Calculations on ZrF4 in I41/amd with HSE yield a calculated widest gap near the Fermi level of 8.113 eV and a calculated gap between filled and empty levels of 8.113 eV. Calculations on CoAuNa2O4 in Amm2 with MACE-MPA-0 (machine-learned potential) (remark: not the ground state) yield a bulk modulus of 42 GPa. With optPBE-vdW, we obtain for Os substituting for Fe in ScFeSi in P4/nmm (1 in 8) a density of states within about 0.4 eV of the Fermi level of 0.766 states/eV per atom. With r²SCAN, we obtain for the (110) surface of La3NTeSe in P2_1/m (7.6 Å film) a calculated band gap of 0.00 eV. Calculations on Nb8Ta in I4/mmm with SevenNet-l3i5 (machine-learned potential) yield a lowest optical phonon at the zone centre (negative if imaginary) of 87.46 cm⁻¹. Calculations on a neutral Mn-on-Ge antisite (site 1 of 3) in La2Cu3MnGe4 in P-4m2 (30-atom cell) with BEEF-vdW yield a density of states within about 0.4 eV of the Fermi level of 0.464 states/eV per atom, a spin polarisation near the Fermi level of -7.45 %, a net spin moment of the cell of 15.93 μB and a largest spin moment on one atom of 3.770 μB. With HSE, we obtain for Al2GaIn3P6 in Pm a calculated widest gap near the Fermi level of 2.202 eV and a calculated gap between filled and empty levels of 2.202 eV. With HSE, we obtain for the (100) surface of ZnNi2Mn in I4/mmm (7.5 Å film) a calculated band gap of 0.00 eV.